Formula; Symmetry; Case; Method; Remark; Result
Si; Fd-3m; Ru on Si's site at the Frank partial of interstitial type, Burgers vector 1/3⟨111⟩, line along ⟨110⟩, fault plane (111), core structure: 5/7 ring, with every atom fourfold, one defect per 15.4 Å of line; r2SCAN; this method missed its lab check; "binding energy to the dislocation (positive if they attract, Fermi level 0.16 eV above the valence band) 0.99 eV; binding energy to the dislocation (positive if they attract, Fermi level 0.42 eV above the valence band) 0.99 eV"
SiC; P63mc; P on Si's site at the C core of the basal 90° Shockley partial, 4H polytype, Burgers vector 1/3⟨1-100⟩, line along ⟨11-20⟩, glide plane (0001), core structure: glide set, with the single-period reconstruction, one defect per 12.3 Å of line; dielectric-dependent r²SCAN hybrid on r²SCAN geometries; "the same calculation in r2SCAN missed its lab check in Si; the clean core has a lower form, which was corrected for"; binding energy to the dislocation (positive if they attract, charge +1) 0.31 eV